Computed values

| Crystal | Theory | Shortest distance to an N atom at the most stable adsorption site [Å] | Δz from the clean surface's topmost atom, at the most stable binding site [Å] | Bader charge in the most favourable adsorption site [e] | Absolute value of the Hirshfeld-projected spin moment on the adatom, most stable site [Bohr magnetons] |
|---|---|---|---|---|---|
| single Ag adatom on monolayer h-BN under 1.5% of biaxial tension | r2SCAN+rVV10 | 2.69 | 2.68 | 0.00 | 0.84 |